Within DFT-HSE06, a film with its surfaces parallel to the (100) planes of Ag2 Pd5 Sc1 (about 8 Å thick ({110} on the underlying tetragonal axes), with Cu for the outermost Ag) is found to have a density of states within about 0.2 eV of the Fermi level of 0.271 states/eV per atom.
Within MVS, cubic Co1 In1 Rh1 Sc1(1 1 0) (F-43m) (11.0 Å film) (remark: doubtful) is found to have a density of states within about 0.2 eV of the Fermi level of 0.590 states/eV per atom.
Within DFT-r2SCAN, cubic In1 Pt1 Zn1(1 1 0) (F-43m) (10.9 Å film) (remark: doubtful: the k-mesh, or the interpolation on it, may be too coarse) is found to have a density of states within about 0.2 eV of the Fermi level of 0.432 states/eV per atom.
A film with its surfaces parallel to the (010) planes of Au1 Hf1 N1 (about 10 Å thick (on the ordered crystal's own axes), with Cu for the outermost Au) was studied in TM (remark: doubtful), where its density of states within about 0.2 eV of the Fermi level equals 0.331 states/eV per atom.
monoclinic ordered Sn0.5Ge0.5 (C2/m) was studied in DFT-r2SCAN, where its density of states within about 0.2 eV of the Fermi level equals 0.398 states/eV per atom.
rhombohedral Sc2C (discandium carbide) (R-3m) was studied in BEEF-vdW, where its density of states within about 0.2 eV of the Fermi level equals 0.821 states/eV per atom and its mean Fermi velocity equals 1.761 10⁵ m/s.
Within DFT-r2SCAN, the (0001) surface of Ti6Ta2Mo (P-3) (11.2 Å film) (remark: doubtful: the cells may differ in a second way, such as a distortion that only some of them made, so their differences needn't come from the stated change) is found to have a density of states within about 0.2 eV of the Fermi level of 1.456 states/eV per atom.
Within SCAN+rVV10, the (001) surface of CaNi4Si2 (P42/mnm) (5.4 Å film) is found to have a density of states within about 0.2 eV of the Fermi level of 0.471 states/eV per atom.
tetragonal Nb2 Si2 V1 (P4/mbm) was studied in rev-vdW-DF2, where its density of states within about 0.2 eV of the Fermi level equals 0.752 states/eV per atom.
Within HSE03, tetragonal Al1 Hf5 Pb2(1 0 1) (I4/mcm) (9.8 Å film) is found to have a density of states within about 0.2 eV of the Fermi level of 0.778 states/eV per atom.
Within DFT-PBEsol, a (10-11) film of Ta5Nb2Ni6 (about 8 Å thick (on the ordered crystal's own axes), with Mo for the outermost Nb) is found to have a density of states within about 0.2 eV of the Fermi level of 1.076 states/eV per atom.
orthorhombic Ni2 Si2 Y3(1 0 0) (Immm) (4.0 Å film) was studied in DFT-PBEsol, where its density of states within about 0.2 eV of the Fermi level equals 0.957 states/eV per atom.
tetragonal Ir1 Rh1 W2(1 0 0) (I4/mmm) (9.7 Å film) was studied in DFT-r2SCAN, where its density of states within about 0.2 eV of the Fermi level equals 0.728 states/eV per atom.
Within DFT-r2SCAN, tetragonal ordered Sr0.5Ca2.5Zn2(1 1 0) (P4/mmm) (10.4 Å film) (remark: doubtful) is found to have a density of states within about 0.2 eV of the Fermi level of 0.915 states/eV per atom.
Within AM05, the (10-10) surface of HfRuGa (P-62m) (6.1 Å film) is found to have a density of states within about 0.2 eV of the Fermi level of 1.027 states/eV per atom.
Within DFT-HSE06, the (11-20) surface of IrCo (P-6m2) (7.9 Å film) is found to have a density of states within about 0.2 eV of the Fermi level of 0.276 states/eV per atom, a spin polarisation near the Fermi level of 23.45 % and a largest spin moment on one atom of 2.400 μB.
Cu3Au-type PtCu3(1 1 1) (4.2 Å film) was studied in DFT-r2SCAN (remark: doubtful), where its density of states within about 0.2 eV of the Fermi level equals 0.413 states/eV per atom.
Within DFT-PBEsol, monoclinic Co1 Ni4 Pt2(1 1 0) (C2/m) (10.0 Å film) is found to have a density of states within about 0.2 eV of the Fermi level of 1.480 states/eV per atom, a spin polarisation near the Fermi level of -71.17 % and a largest spin moment on one atom of 1.987 μB.
Within DFT-r2SCAN, a film with its surfaces parallel to the (110) planes of ordered PdIn0.5Al0.5 (about 9 Å thick, with Zn for the outermost Al) (remark: doubtful) is found to have a density of states within about 0.2 eV of the Fermi level of 0.382 states/eV per atom.
tetragonal B1 Ir1 N1 Sr1(1 0 0) (P4/nmm) (9.4 Å film) was studied in DFT-r2SCAN, where its density of states within about 0.2 eV of the Fermi level equals 0.567 states/eV per atom.
Within DFT-r2SCAN, the (110) surface of Ta9Nb2 (C2/m) (8.9 Å film) is found to have a density of states within about 0.2 eV of the Fermi level of 1.133 states/eV per atom.
Within DFT-r2SCAN, tetragonal Au4 Ge1 Sr5(1 1 0) (P4/mmm) (10.6 Å film) is found to have a density of states within about 0.2 eV of the Fermi level of 0.584 states/eV per atom.
Within vdW-DF2, tetragonal Al1 Fe2 Zn1(1 0 0) (I-4m2) (3.6 Å film) is found to have a density of states within about 0.2 eV of the Fermi level of 0.812 states/eV per atom and a largest spin moment on one atom of 2.220 μB.
Within DFT-r2SCAN, the (11-20) surface of Ca2LaAg2Ge2 (R-3m) (4.6 Å film) is found to have a density of states within about 0.2 eV of the Fermi level of 0.599 states/eV per atom.
monoclinic C1 Ga2 La2 Ru2(1 0 0) (C2/m) (12.9 Å film) was studied in DFT-r2SCAN, where its density of states within about 0.2 eV of the Fermi level equals 0.574 states/eV per atom.
Within HISS, tetragonal Au1 Ir2 Zn3(1 1 0) (P4/mmm) (8.7 Å film) is found to have a density of states within about 0.2 eV of the Fermi level of 0.279 states/eV per atom.
tetragonal Cu1 Ni1 Sc1(1 1 0) (I4mm) (6.8 Å film) was studied in DFT-HSE06, where its density of states within about 0.2 eV of the Fermi level equals 0.401 states/eV per atom.
Within r²SCAN+SOC, monoclinic In3 S2 Se2(0 0 1) (C2/m) (13.3 Å film) is found to have a density of states within about 0.2 eV of the Fermi level of 0.195 states/eV per atom.
Within BEEF-vdW, trigonal Al2 Pr1 Si2(10-11) (P-3m1) (6.4 Å film) is found to have a density of states within about 0.2 eV of the Fermi level of 1.263 states/eV per atom, a spin polarisation near the Fermi level of 77.18 % and a largest spin moment on one atom of 2.176 μB.
Within DFT-HSE06, orthorhombic Pd5 Sn2(1 1 0) (Ibam) (11.5 Å film) is found to have a density of states within about 0.2 eV of the Fermi level of 0.342 states/eV per atom.
Within HSE12s, orthorhombic Ag5 Au6 Cu1(0 0 1) (Immm) (18.2 Å film) is found to have a density of states within about 0.2 eV of the Fermi level of 0.257 states/eV per atom.
hexagonal Au1 Cu1 O2(10-10) (P63/mmc) (7.7 Å film) was studied in DFT-HSE06, where its density of states within about 0.2 eV of the Fermi level equals 0.205 states/eV per atom, its spin polarisation near the Fermi level equals 30.49 % and its largest spin moment on one atom equals 0.492 μB.